Calculated properties

[DFT-HSE06] zinc-blende AlAs [F-43m], Ni on Al's site, neutral, 3 unpaired electrons: distance between Ni and its nearest As neighbour = 2.39 Å, bond-stretching force constant k between Ni and its nearest As neighbor = 5.1 eV/Å², nickel–arsenic separation for the 2nd through 4th closest neighboring arsenic atoms = 2.40 Å, bond-stretching force constant between nickel and each of its 2nd to 4th closest arsenic atoms = 4.2 eV/Å²